{"compound": "interstitial O near the interface of SiO2 on Si(111)", "system": "2.8 Å into the Si from interface 1, bonded to 2 Si at charge 0", "method": "HISS", "remark": "one site in one model; shallow levels aren't counted", "stable charge across the gap of Si [e]": 0.00}